DFT results

| Compound | Symmetry | Theory | Remark | Result |
|---|---|---|---|---|
| CoPt9In2 | P4/mmm, #123 | r²SCAN | - | DOS at the Fermi level (SOC included) 0.74 per eV per atom |
| CuNb4C2S4 | P3m1, #156 | r²SCAN+rVV10 | - | CIELAB lightness L* 68; colour parameter a* 2; b* (CIELAB color) -4; CIELAB chroma C* 4 |
| alpha-terbium(III) sulfide | - | r²SCAN shifted to the HSE06 gap | 4f levels left out | theoretical excess of the optical onset over the energy gap 0.60 eV; optical absorption edge at 10 μm⁻¹ (direct transitions only) 3.16 eV; α_direct at λ = 589 nm 1.1 per μm; ideal PCE at 0.5 μm absorber thickness (direct transitions only) 12.7 % |
| MnTa2S6 | C2/m, #12 | r²SCAN | With all its spins parallel, the crystal lies 29 meV per spin above this order in r2SCAN+rVV10, which is far less than in the model. So its spins don't follow the model, and none of these values can be relied on | mean local plus induced spin moment per Mn atom 3.23 μB |